Simulation summary

| Crystal | Symmetry | Case | Functional | Result |
|---|---|---|---|---|
| Ti2W2C3 | R-3m | (0001) surface, sites: 2 | the study of adsorption in the RPA (on RPBE's orbitals and structures) | RPA energy of atop CO relative to its most stable non-atop site -0.17 eV |
| HfZrSb (001) | I4/mmm | sites: 2 | the study of adsorption in the RPA (on RPBE's orbitals and structures) | RPA energy of atop CO relative to its most stable non-atop site 0.04 eV |
| Mg<sub>2</sub>Zr<sub>3</sub>Pd<sub>3</sub> (10-10) | P6<sub>3</sub>/mcm | - | the study of adsorption in the RPA (on RPBE's orbitals and structures) | RPA energy of atop CO relative to its most stable non-atop site 0.49 eV; random-phase approximation (RPA) energy of atop-bound H minus that at its lowest-energy alternative site 0.04 eV |
| Nb<sub>6</sub>Zn<sub>7</sub> (0001) | R-3m | - | the study of adsorption in the RPA (on RPBE's orbitals and structures) | RPA energy of atop CO relative to its most stable non-atop site 0.55 eV |
| CaNi<sub>2</sub>As<sub>2</sub> (114) | I4/mmm | - | the study of adsorption in the RPA (on RPBE's orbitals and structures) | RPA energy of atop CO relative to its most stable non-atop site -0.03 eV |
| B2 TiRu (110) | Pm-3m | - | the study of adsorption in the RPA (on RPBE's orbitals and structures) | RPA energy of atop CO relative to its most stable non-atop site -0.37 eV |
| VNi<sub>2</sub>Ir (111) | P4/mmm | - | the study of adsorption in the RPA (on RPBE's orbitals and structures) | RPA energy of atop CO relative to its most stable non-atop site -0.20 eV |